DFT results

Crystal	Space group	System	Functional	Remark	Result
MnCuIn4	I422, #97	-	MS2	not the ground state	calculated Eg 0.00 eV
PtNiGeSi	P2_1/m, #11	(010) face, film thickness 5.4 Å	GGA-PBEsol	-	workfunction 4.77 eV
ScBi2SbTe6	-	freestanding sheet	r2SCAN+rVV10	doubtful	E_vac − E_CBM 3.97 eV
InAl3N4	Cm, #8	(010) face, film thickness 6.4 Å	GGA-PBEsol	-	specific surface energy 1.93 J/m2